Simulation summary

At the r2SCAN+rVV10 level, Sn4TeSe3 (space group P213) shows a calculated band gap of 1.1 eV. At the r2SCAN+U level, W3Sc7O20 (space group P2/c) shows a calculated least direct gap of 0.95 eV.